Calculated properties

formula  symmetry  system  functional  remark  result  lab value
Li2ScAg2  C2/m  (110) surface, 6.9 Å film  PBE  doubtful: it includes the strain energy of another functional's geometry  E_surf 0.89 J m-2  -
In2AlP2As  P3m1  (11-20) surface, 10.4 Å film  r2SCAN+D3(BJ)  doubtful: it includes the strain energy of another functional's geometry  E_surf 0.87 J m-2  -
Si3GeSn2  Imm2  (100) surface, 6.2 Å film, hydrogen-capped  PBEsol  -  nucleus-to-nucleus film thickness excluding hydrogen atoms 4.232 angstrom; minimum interatomic distance excluding H atoms 2.337 angstrom  -
pyrite-type SnO2  Pa-3  -  PBEsol  -  computed E_gap 0.92 eV  SnO2 (P42/mnm): band gap = 3.47 eV (298 K)